Ra$_{2}$CdPoO$_{6}$ (#225) by r²SCAN => electron effective mass m* 0.15 m₀
LiGeTaO5 (P21/c) by r²SCAN => electron effective mass m* 1.40 m₀
Rb3Ho2ErO6 (C2/m, monoclinic) by r²SCAN => electron effective mass m* 0.58 m₀
KCeAlS$_{4}$ (#11) by r2SCAN+rVV10 => electron effective mass m* 35.00 m₀
Cs$_{2}$NaInBi$_{2}$ (#72) by r2SCAN+rVV10 => electron effective mass m* 0.12 m₀
Ba$_{4}$NiSbO$_{8}$ (#65) by r2SCAN+U => electron effective mass m* 5.00 m₀
C$_{24}$H$_{14}$O (#4) by r2SCAN+rVV10 => electron effective mass m* 6.30 m₀
AgZrF$_{6}$ (#2) by r²SCAN => electron effective mass m* 27.00 m₀